DFT results

Task: estimate the r2SCANh result for KAgReBrCl5 [No. 1] (remark: doubtful: it includes the strain energy of another functional's geometry).
Answer: alloy formation enthalpy from the P312 parent compounds KAgReCl6 and KAgReBr6 -0.897 meV/atom